Simulation summary

Q: What does DFT (PBE) give for neutral V(Ti) in TiNbSi4 (space group Amm2) (relative to the pure elements, supercell of 30 atoms)?
A: The formation energy is 2.0 eV.

Task: estimate the vdW-DF-C09 result for neutral V(Zr) (site 3 of 3) in ordered Hf0.25Zr0.75O2 (space group P1) (relative to the pure elements, supercell of 36 atoms) (remark: doubtful: it includes the strain energy of another functional's geometry).
Answer: formation energy 16.8 eV